First-principles data

| Compound | Symmetry | System | Method | Remark | Result |
|---|---|---|---|---|---|
| α-cobalt | - | migration of the F interstitial, path: the lowest for long-range travel | RPBE | a rival form or path lies close; this method missed its lab check | volume of migration, defined as +∂E_m/∂p 0.0 Å³; strain derivative of the migration barrier for biaxial strain in the (001) plane (tensile positive) 8 meV/%; lowest (signed) strain coefficient of the migration energy among orientations, under uniaxial tension along [100] -34 meV/%; max. dE_m/dε over orientations (uniaxial stress ∥ [100], tensile ε > 0) 20 meV/% |
| indium phosphide | - | B–vacancy pair moving on the In sublattice, path: the lowest for long-range travel, charge -3 | GGA-PBEsol | the same calculation in r2SCAN missed its lab check | volume of migration, defined as +∂E_m/∂p 15.6 Å³; minimum ∂E_m/∂ε_biax over orientations, (001) plane, tensile strain positive -78 meV/%; strain derivative of the migration barrier for biaxial strain in the (001) plane (tensile positive), maximum over orientations -35 meV/%; lowest (signed) strain coefficient of the migration energy among orientations, under uniaxial tension along [110] -55 meV/%; max. dE_m/dε over orientations (uniaxial stress ∥ [110], tensile ε > 0) 16 meV/% |
| C | Fd-3m | Co migration by the interstitial mechanism, path: the lowest for long-range travel, charge +1 | GGA-PBEsol | a rival form or path lies close; the same calculation in r2SCAN missed its lab check | volume of migration, defined as +∂E_m/∂p 1.1 Å³; minimum ∂E_m/∂ε_biax over orientations, (001) plane, tensile strain positive -97 meV/%; strain derivative of the migration barrier for biaxial strain in the (001) plane (tensile positive), maximum over orientations 31 meV/%; lowest (signed) strain coefficient of the migration energy among orientations, under uniaxial tension along [110] -131 meV/%; max. dE_m/dε over orientations (uniaxial stress ∥ [110], tensile ε > 0) 162 meV/% |
| monoclinic ZrO2 | P21/c | W migration by the interstitial mechanism, path: the lowest for long-range travel along one line, charge +2 | r²SCAN | a rival form or path lies close; not checked against measurements | volume of migration, defined as +∂E_m/∂p 2.8 Å³; strain derivative of the migration barrier for biaxial strain in the (001) plane (tensile positive) -199 meV/%; strain sensitivity of the diffusion (migration) barrier, ∂E_m/∂ε, uniaxial stress along [100], tension positive 7 meV/% |
| bixbyite indium oxide | #206 | migration of the Na interstitial, path: the lowest for long-range travel, charge +1 | HSE | a rival form or path lies close; not checked against measurements | volume of migration, defined as +∂E_m/∂p 5.6 Å³; minimum ∂E_m/∂ε_biax over orientations, (001) plane, tensile strain positive -96 meV/%; strain derivative of the migration barrier for biaxial strain in the (001) plane (tensile positive), maximum over orientations -16 meV/%; lowest (signed) strain coefficient of the migration energy among orientations, under uniaxial tension along [110] -97 meV/%; max. dE_m/dε over orientations (uniaxial stress ∥ [110], tensile ε > 0) 47 meV/% |
| β-gallium oxide | - | B–vacancy pair moving on the Ga sublattice, path: the lowest for long-range travel along one line, charge -3 | GGA-PBEsol | a rival form or path lies close; not checked against measurements | volume of migration, defined as +∂E_m/∂p -0.8 Å³; strain derivative of the migration barrier for biaxial strain in the (001) plane (tensile positive) -4 meV/%; strain sensitivity of the diffusion (migration) barrier, ∂E_m/∂ε, uniaxial stress along [100], tension positive -2 meV/% |
| 4H-silicon carbide | - | migration of the Ag interstitial, path: the lowest for long-range travel within one plane, charge +1 | HSE | a rival form or path lies close; not checked against measurements | volume of migration, defined as +∂E_m/∂p 1.6 Å³; strain derivative of the migration barrier for biaxial strain in the (001) plane (tensile positive) 73 meV/%; lowest (signed) strain coefficient of the migration energy among orientations, under uniaxial tension along [100] 17 meV/%; max. dE_m/dε over orientations (uniaxial stress ∥ [100], tensile ε > 0) 51 meV/% |
| monoclinic hafnium oxide | - | migration of the In interstitial, path: the lowest for long-range travel within one plane, charge +1 | r²SCAN | a rival form or path lies close; not checked against measurements | volume of migration, defined as +∂E_m/∂p 5.9 Å³; strain derivative of the migration barrier for biaxial strain in the (001) plane (tensile positive) -139 meV/%; strain sensitivity of the diffusion (migration) barrier, ∂E_m/∂ε, uniaxial stress along [100], tension positive -62 meV/% |
| IGZO | #10 | migration of the Fe interstitial, with its cations ordered, path: the lowest for long-range travel along one line, charge +2 | GGA-PBEsol | a rival form or path lies close; not checked against measurements | volume of migration, defined as +∂E_m/∂p -3.0 Å³ |
| titanium nitride | - | In–vacancy pair moving on the Ti sublattice, path: the lowest for long-range travel | GGA-PBEsol | a rival form or path lies close; not checked against measurements | volume of migration, defined as +∂E_m/∂p 6.5 Å³; minimum ∂E_m/∂ε_biax over orientations, (001) plane, tensile strain positive -300 meV/%; strain derivative of the migration barrier for biaxial strain in the (001) plane (tensile positive), maximum over orientations -141 meV/%; lowest (signed) strain coefficient of the migration energy among orientations, under uniaxial tension along [100] -125 meV/%; max. dE_m/dε over orientations (uniaxial stress ∥ [100], tensile ε > 0) 7 meV/% |
| gold | - | migration of the O interstitial, path: the lowest for long-range travel | r²SCAN | the same calculation in PBEsol missed its lab check | volume of migration, defined as +∂E_m/∂p -0.1 Å³; minimum ∂E_m/∂ε_biax over orientations, (111) plane, tensile strain positive -27 meV/%; strain derivative of the migration barrier for biaxial strain in the (111) plane (tensile positive), maximum over orientations 10 meV/%; strain sensitivity of the diffusion (migration) barrier, ∂E_m/∂ε, uniaxial stress along [100], tension positive 0 meV/% |
| Nb | Im-3m | Re migration by the vacancy mechanism, path: the lowest for long-range travel, on Nb's site, paired with a vacancy of Nb | r²SCAN | the same calculation in PBEsol missed its lab check | volume of migration, defined as +∂E_m/∂p -0.2 Å³; minimum ∂E_m/∂ε_biax over orientations, (110) plane, tensile strain positive -50 meV/%; strain derivative of the migration barrier for biaxial strain in the (110) plane (tensile positive), maximum over orientations 52 meV/%; strain sensitivity of the diffusion (migration) barrier, ∂E_m/∂ε, uniaxial stress along [100], tension positive 1 meV/% |
| WC-type tantalum nitride | - | Ga–vacancy pair moving on the Ta sublattice, path: the lowest for long-range travel within one plane | r²SCAN | a rival form or path lies close; not checked against measurements | volume of migration, defined as +∂E_m/∂p 4.1 Å³; strain derivative of the migration barrier for biaxial strain in the (001) plane (tensile positive) -98 meV/%; lowest (signed) strain coefficient of the migration energy among orientations, under uniaxial tension along [100] -57 meV/%; max. dE_m/dε over orientations (uniaxial stress ∥ [100], tensile ε > 0) 9 meV/% |
| silicon | - | migration of the Cr interstitial, path: the lowest for long-range travel, charge +1 | r²SCAN | this method missed its lab check | volume of migration, defined as +∂E_m/∂p 6.2 Å³; strain derivative of the migration barrier for biaxial strain in the (001) plane (tensile positive) -48 meV/%; lowest (signed) strain coefficient of the migration energy among orientations, under uniaxial tension along [110] -37 meV/%; max. dE_m/dε over orientations (uniaxial stress ∥ [110], tensile ε > 0) -7 meV/% |
| zinc oxide | - | migration of the Na interstitial, path: the lowest for long-range travel within one plane, charge +1 | r²SCAN | a rival form or path lies close; not checked against measurements | volume of migration, defined as +∂E_m/∂p 5.2 Å³; strain derivative of the migration barrier for biaxial strain in the (001) plane (tensile positive) 77 meV/%; lowest (signed) strain coefficient of the migration energy among orientations, under uniaxial tension along [100] 19 meV/%; max. dE_m/dε over orientations (uniaxial stress ∥ [100], tensile ε > 0) 21 meV/% |
| Al | Fm-3m | F migration by the interstitial mechanism, path: the lowest for long-range travel | RPBE | the same calculation in PBEsol missed its lab check | volume of migration, defined as +∂E_m/∂p 4.1 Å³; minimum ∂E_m/∂ε_biax over orientations, (111) plane, tensile strain positive -29 meV/%; strain derivative of the migration barrier for biaxial strain in the (111) plane (tensile positive), maximum over orientations -13 meV/%; lowest (signed) strain coefficient of the migration energy among orientations, under uniaxial tension along [100] -12 meV/%; max. dE_m/dε over orientations (uniaxial stress ∥ [100], tensile ε > 0) -3 meV/% |
| theta-alumina | #12 | N–vacancy pair moving on the O sublattice, path: the lowest for long-range travel along one line, charge +1 | r²SCAN | a rival form or path lies close; not checked against measurements | volume of migration, defined as +∂E_m/∂p -2.6 Å³; strain derivative of the migration barrier for biaxial strain in the (001) plane (tensile positive) 173 meV/%; strain sensitivity of the diffusion (migration) barrier, ∂E_m/∂ε, uniaxial stress along [100], tension positive 271 meV/% |
| W | Im-3m | Mg migration by the vacancy mechanism, path: the lowest for long-range travel, on W's site, paired with a vacancy of W | RPBE | the same calculation in PBEsol missed its lab check | volume of migration, defined as +∂E_m/∂p 0.8 Å³; minimum ∂E_m/∂ε_biax over orientations, (110) plane, tensile strain positive -85 meV/%; strain derivative of the migration barrier for biaxial strain in the (110) plane (tensile positive), maximum over orientations 55 meV/%; lowest (signed) strain coefficient of the migration energy among orientations, under uniaxial tension along [100] -9 meV/%; max. dE_m/dε over orientations (uniaxial stress ∥ [100], tensile ε > 0) -2 meV/% |
| CaF2-type cobalt disilicide | - | Cu–vacancy pair moving on the Co sublattice, path: the lowest for long-range travel | RPBE | a rival form or path lies close; not checked against measurements | volume of migration, defined as +∂E_m/∂p 4.9 Å³; minimum ∂E_m/∂ε_biax over orientations, (001) plane, tensile strain positive -68 meV/%; strain derivative of the migration barrier for biaxial strain in the (001) plane (tensile positive), maximum over orientations -8 meV/%; lowest (signed) strain coefficient of the migration energy among orientations, under uniaxial tension along [100] -32 meV/%; max. dE_m/dε over orientations (uniaxial stress ∥ [100], tensile ε > 0) 5 meV/% |
| hcp titanium | - | migration of the N interstitial, path: the lowest for long-range travel | GGA-PBEsol | this method missed its lab check | volume of migration, defined as +∂E_m/∂p 0.6 Å³; strain derivative of the migration barrier for biaxial strain in the (001) plane (tensile positive) -62 meV/%; lowest (signed) strain coefficient of the migration energy among orientations, under uniaxial tension along [100] -99 meV/%; max. dE_m/dε over orientations (uniaxial stress ∥ [100], tensile ε > 0) 23 meV/% |
| copper | - | migration of the He interstitial, path: the lowest for long-range travel | GGA-PBEsol | this method missed its lab check | volume of migration, defined as +∂E_m/∂p -0.2 Å³; minimum ∂E_m/∂ε_biax over orientations, (111) plane, tensile strain positive -30 meV/%; strain derivative of the migration barrier for biaxial strain in the (111) plane (tensile positive), maximum over orientations 13 meV/%; strain sensitivity of the diffusion (migration) barrier, ∂E_m/∂ε, uniaxial stress along [100], tension positive 0 meV/% |
| ordered Hf0.5Zr0.5O2 | #7 | migration of the C interstitial, an ordered alloy, path: the lowest for long-range travel along one line, charge +4 | HSE | a rival form or path lies close; not checked against measurements | volume of migration, defined as +∂E_m/∂p -3.2 Å³; strain derivative of the migration barrier for biaxial strain in the (001) plane (tensile positive) 37 meV/%; strain sensitivity of the diffusion (migration) barrier, ∂E_m/∂ε, uniaxial stress along [100], tension positive 32 meV/% |
| iridium | - | Co–vacancy pair moving on the Ir sublattice, path: the lowest for long-range travel | GGA-PBEsol | this method missed its lab check | volume of migration, defined as +∂E_m/∂p 2.3 Å³; minimum ∂E_m/∂ε_biax over orientations, (111) plane, tensile strain positive -121 meV/%; strain derivative of the migration barrier for biaxial strain in the (111) plane (tensile positive), maximum over orientations -64 meV/%; lowest (signed) strain coefficient of the migration energy among orientations, under uniaxial tension along [100] -138 meV/%; max. dE_m/dε over orientations (uniaxial stress ∥ [100], tensile ε > 0) 32 meV/% |
| MnP-type NiSi | Pnma | Ag migration by the vacancy mechanism, path: the lowest for long-range travel, on Ni's site, paired with a vacancy of Ni | GGA-PBEsol | a rival form or path lies close; not checked against measurements | volume of migration, defined as +∂E_m/∂p 5.0 Å³; strain derivative of the migration barrier for biaxial strain in the (001) plane (tensile positive) -30 meV/%; strain sensitivity of the diffusion (migration) barrier, ∂E_m/∂ε, uniaxial stress along [100], tension positive 7 meV/% |
| rhombohedral lanthanum aluminate | - | migration of the B interstitial, path: the lowest for long-range travel within one plane, charge +3 | r²SCAN | rough, as the host's stress is far from linear; a rival form or path lies close; depends on the cell's size; not checked against measurements | volume of migration, defined as +∂E_m/∂p 3.9 Å³; strain derivative of the migration barrier for biaxial strain in the (001) plane (tensile positive) 125 meV/%; lowest (signed) strain coefficient of the migration energy among orientations, under uniaxial tension along [100] -67 meV/%; max. dE_m/dε over orientations (uniaxial stress ∥ [100], tensile ε > 0) 179 meV/% |
| ruthenium | - | Re–vacancy pair moving on the Ru sublattice, path: the lowest for long-range travel | GGA-PBEsol | a rival form or path lies close; this method missed its lab check | volume of migration, defined as +∂E_m/∂p 2.5 Å³; strain derivative of the migration barrier for biaxial strain in the (001) plane (tensile positive) -89 meV/%; lowest (signed) strain coefficient of the migration energy among orientations, under uniaxial tension along [100] -64 meV/%; max. dE_m/dε over orientations (uniaxial stress ∥ [100], tensile ε > 0) 27 meV/% |
| molybdenum | - | In–vacancy pair moving on the Mo sublattice, path: the lowest for long-range travel | RPBE | the same calculation in PBEsol missed its lab check | volume of migration, defined as +∂E_m/∂p 0.4 Å³; minimum ∂E_m/∂ε_biax over orientations, (110) plane, tensile strain positive -55 meV/%; strain derivative of the migration barrier for biaxial strain in the (110) plane (tensile positive), maximum over orientations 56 meV/%; lowest (signed) strain coefficient of the migration energy among orientations, under uniaxial tension along [100] -8 meV/%; max. dE_m/dε over orientations (uniaxial stress ∥ [100], tensile ε > 0) 7 meV/% |
| C54 TiSi2 | Fddd | Ge migration by the vacancy mechanism, path: the lowest for long-range travel along one line, on Si's site, paired with a vacancy of Si | GGA-PBEsol | a rival form or path lies close; not checked against measurements | volume of migration, defined as +∂E_m/∂p 1.3 Å³; strain derivative of the migration barrier for biaxial strain in the (001) plane (tensile positive) -8 meV/%; strain sensitivity of the diffusion (migration) barrier, ∂E_m/∂ε, uniaxial stress along [100], tension positive -27 meV/% |
| magnesium oxide | - | Na–vacancy pair moving on the Mg sublattice, path: the lowest for long-range travel, charge -3 | r²SCAN | the pair may not be bound; a rival form or path lies close; not checked against measurements | volume of migration, defined as +∂E_m/∂p 3.8 Å³; minimum ∂E_m/∂ε_biax over orientations, (001) plane, tensile strain positive -152 meV/%; strain derivative of the migration barrier for biaxial strain in the (001) plane (tensile positive), maximum over orientations -6 meV/%; lowest (signed) strain coefficient of the migration energy among orientations, under uniaxial tension along [110] -166 meV/%; max. dE_m/dε over orientations (uniaxial stress ∥ [110], tensile ε > 0) 22 meV/% |
| aluminum arsenide | - | migration of the B interstitial, path: the lowest for long-range travel, charge +1 | GGA-PBEsol | a rival form or path lies close; not checked against measurements | volume of migration, defined as +∂E_m/∂p -6.6 Å³; minimum ∂E_m/∂ε_biax over orientations, (001) plane, tensile strain positive 26 meV/%; strain derivative of the migration barrier for biaxial strain in the (001) plane (tensile positive), maximum over orientations 31 meV/%; lowest (signed) strain coefficient of the migration energy among orientations, under uniaxial tension along [110] 3 meV/%; max. dE_m/dε over orientations (uniaxial stress ∥ [110], tensile ε > 0) 22 meV/% |
| zincblende Si0.5Ge0.5 | - | migration of the B interstitial, an ordered alloy, path: the lowest for long-range travel, charge +1 | GGA-PBEsol | a rival form or path lies close; not checked against measurements | volume of migration, defined as +∂E_m/∂p -4.9 Å³; minimum ∂E_m/∂ε_biax over orientations, (001) plane, tensile strain positive -5 meV/%; strain derivative of the migration barrier for biaxial strain in the (001) plane (tensile positive), maximum over orientations 102 meV/%; lowest (signed) strain coefficient of the migration energy among orientations, under uniaxial tension along [110] -64 meV/%; max. dE_m/dε over orientations (uniaxial stress ∥ [110], tensile ε > 0) 73 meV/% |
| hexagonal La2O3 | P-3m1 | H migration by the interstitial mechanism, path: the lowest for long-range travel within one plane, charge +1 | HSE | a rival form or path lies close; not checked against measurements | volume of migration, defined as +∂E_m/∂p -1.1 Å³; strain derivative of the migration barrier for biaxial strain in the (001) plane (tensile positive) 125 meV/%; lowest (signed) strain coefficient of the migration energy among orientations, under uniaxial tension along [100] 11 meV/%; max. dE_m/dε over orientations (uniaxial stress ∥ [100], tensile ε > 0) 42 meV/% |